DFT results

r2SCAN+rVV10 gives the reaction [C4H10O3P]* + Mo(cht)(CO)3 → [C4H10O3P]Mo(cht)(CO)2* + CO (Mo(cht)(CO)3 = tricarbonyl(cycloheptatriene)molybdenum) at a full inhibitor layer of butylphosphonic acid (bound by BuPO3H2 → PC4H10O3* + ½ H2; 5.6 per nm²), less one molecule per cell, on TiN(100) (clean surface) (simulation cell cross-section 1.78 nm²) (remark: not checked against measurements; a higher saddle may lie on the way; a spectator ligand has slipped on or left its metal) a ΔE<sub>TS</sub> (vs. separated reactants) of 2.84 eV.
optB88-vdW//r2SCAN+rVV10 predicts that the reaction Si-H* + Mo(NMe2)4 → Si-NMe2* + MoH(NMe2)3 (Mo(NMe2)4 = tetrakis(dimethylamido)molybdenum) on H/Si(100)-(2×1) at one H per dimer atom (simulation cell cross-section 1.18 nm²) (remark: r2SCAN+rVV10 missed its lab check on barriers; from a constrained structure, not a true saddle) has a ΔE<sub>TS</sub> (vs. separated reactants) of 0.06 eV.
HSE06-D3(BJ)//r2SCAN+rVV10 gives the reaction N-H* + MoCl5 → N-MoCl4* + HCl on amorphous Si<sub>2</sub>N<sub>2</sub>O (1.7 NH<sub>2</sub>/nm², 3.4 OH/nm², 3.4 NH/nm²) (simulation cell cross-section 1.18 nm²) (remark: r2SCAN+rVV10 missed its lab check on barriers; its edge-sharing tetrahedra may be unusually reactive; one patch of a glass that a learned potential made; the slab has a lower form) a ΔE<sub>TS</sub> (vs. separated reactants) of -0.67 eV.
rev-vdW-DF2 on r2SCAN+rVV10 geometries predicts that the reaction Si-CH3 + H2 → Si-H + CH4 of one molecule with one Si-CH3 bond in amorphous SiCN:H with a hydrogen content of 39 at.% (simulation cell Si<sub>36</sub>N<sub>22</sub>C<sub>28</sub>H<sub>54</sub>) (scissile bond of 1.86 Å chosen to give a low-energy transition structure, attacked Si center bearing 3 N and 1 C, departing C bearing 3 H and 1 Si, angled 109°, 112° and 113° from that bond) (remark: barely checked against measurements; the glass is a bond-switching model; other bonds change too; probably about 0.2 eV too low, to judge by coupled cluster on molecules) has a reaction barrier measured from the free molecule and the empty glass of 2.54 eV and an activation barrier ΔE‡ referenced to the molecule's most stable precursor state at the bond of 2.66 eV.
r2SCAN+rVV10 predicts that the reaction MoO2Cl2 → MoO2Cl* + Cl* at a full inhibitor layer of ethanethiol (bound by EtSH → C2H5S* + ½ H2; 5.9 per nm²), less one molecule per cell, on bare Mo(110) slab (simulation cell cross-section 1.54 nm²) (remark: not checked against measurements; from a constrained structure, not a true saddle; the top may be a constrained point on the way into the layer) has a ΔE<sub>TS</sub> (vs. separated reactants) of -1.24 eV.
optB88-vdW//r2SCAN+rVV10 predicts that the reaction [C5H7O2]* + Mo(cht)(CO)3 → [C5H7O2]Mo(cht)(CO)2* + CO (Mo(cht)(CO)3 = tricarbonyl(cycloheptatriene)molybdenum) at a full inhibitor layer of acetylacetone (enol) (bound by Hacac + OH* → C5H7O2* + H2O; 3.6 per nm²), less one molecule per cell, on amorphous Al2O3 with 7.2 OH per nm² (1.11 nm² cell) (remark: not checked against measurements; a lower path may exist; one patch of a glass that a learned potential made; the slab has a lower form; the top may be a constrained point on the way into the layer) has a ΔE<sub>TS</sub> (vs. separated reactants) of 1.85 eV.
optB88-vdW//r2SCAN+rVV10 gives the reaction [C2H5O]* + Ru(EtCp)2 → EtCp* + [C2H5O]Ru(EtCp) (Ru(EtCp)2 = bis(ethylcyclopentadienyl)ruthenium) at a full inhibitor layer of ethanol (bound by EtOH + OH* → C2H5O* + H2O; 5.9 per nm²) on non-crystalline HfO<sub>2</sub> with 6.7 surface OH groups per square nanometer (simulation cell cross-section 1.19 nm²) (remark: not checked against measurements; an inhibitor lifts off the surface, over an unknown barrier; from a constrained structure, not a true saddle; one patch of a glass that a learned potential made) a ΔE<sub>TS</sub> (vs. separated reactants) of 3.78 eV and an activation energy E<sub>a</sub> referenced to the adsorbed state of 4.85 eV.
optB88-vdW//r2SCAN+rVV10 predicts that the reaction Hf(OiPr)4 → C12H27HfO4* + H* (by C-H scission; Hf(OiPr)4 = tetraisopropoxohafnium) at a full inhibitor layer of (dimethylamino)trimethylsilane (bound by SiMe3(NMe2) → SiC5H14N* + ½ H2; 2.0 per nm²) on bare W(110) slab (simulation cell cross-section 1.48 nm²) (remark: not checked against measurements; an unconfirmed saddle; the inhibitors move aside, over an unknown barrier) has a ΔE<sub>TS</sub> (vs. separated reactants) of 0.35 eV, an activation energy E<sub>a</sub> referenced to the adsorbed state of 1.44 eV and a shift of the transition-state energy by the inhibitor, inhibited less uninhibited surface, each at its best site of 3.22 eV.
rev-vdW-DF2 on r2SCAN+rVV10 geometries predicts that the reaction Si-O + HF → Si-F + H-O of one molecule with one Si-O bond in methyl-terminated OSG (SiCOH) with Me/Si = 1.0 (Si<sub>22</sub>C<sub>22</sub>O<sub>33</sub>H<sub>66</sub> cell) (attack at the Si of one SiO3C1 unit, 1.63 Å bond picked for low saddle-point energy, leaving O shared by 2 Si with a bridging angle of 132°) (remark: barely checked against measurements; the glass is a bond-switching model; probably about 0.2 eV too low, to judge by coupled cluster on molecules; the highest of 2 saddles; a higher saddle may lie on the way) has a reaction barrier measured from the free molecule and the empty glass of 0.55 eV and an activation barrier ΔE‡ referenced to the molecule's most stable precursor state at the bond of 1.08 eV.
rev-vdW-DF2//r2SCAN+rVV10 gives the reaction N-H* + Ru(tmm)(CO)3 → N-Ru(CO)3(tmm·H)* (Ru(tmm)(CO)3 = tricarbonyl(trimethylenemethane)ruthenium) at a full inhibitor layer of HCOOH (bound by HCOOH + NH2* → CHO2* + NH3; 4.3 per nm²) on amorphous Si<sub>3</sub>N<sub>4</sub> with surface densities of 4.3 NH<sub>2</sub> and 4.3 NH per nm² (simulation cell cross-section 1.16 nm²) (remark: not checked against measurements; from a constrained structure, not a true saddle; its edge-sharing tetrahedra may be unusually reactive; one patch of a glass that a learned potential made; the slab has a lower form; the true top may be higher) a ΔE<sub>TS</sub> (vs. separated reactants) of 0.94 eV, an activation energy E<sub>a</sub> referenced to the adsorbed state of 1.48 eV and a shift of the transition-state energy by the inhibitor, inhibited less uninhibited surface, each at its best site of 0.56 eV.
rev-vdW-DF2//r2SCAN+rVV10 predicts that the reaction [C4H10O3P]H* + Hf(NMe2)4 → [C4H10O3P]Hf(NMe2)3* + HNMe2 (Hf(NMe2)4 = tetrakis(dimethylamido)hafnium) at a full inhibitor layer of butylphosphonic acid (bound by BuPO3H2 → PC4H10O3* + H*; 3.8 per nm²) on bare C54-TiSi2(001) (1.57 nm² cell) (remark: not checked against measurements; other bonds change too; the slab has a lower form; the top may be a constrained point on the way into the layer) has a ΔE<sub>TS</sub> (vs. separated reactants) of -0.34 eV.
r2SCAN+rVV10 gives the reaction Ti(NMe2)4 → Ti(NMe2)3* + NMe2* (Ti(NMe2)4 = tetrakis(dimethylamido)titanium) at a full inhibitor layer of acetylacetone (enol) (bound by Hacac → C5H7O2* + ½ H2; 2.5 per nm²) on bare Ru(0001) slab (simulation cell cross-section 1.57 nm²) (remark: not checked against measurements; from a constrained structure, not a true saddle; the inhibitors move aside, over an unknown barrier) a ΔE<sub>TS</sub> (vs. separated reactants) of 1.63 eV, an activation energy E<sub>a</sub> referenced to the adsorbed state of 2.55 eV and a shift of the transition-state energy by the inhibitor, inhibited less uninhibited surface, each at its best site of 4.62 eV.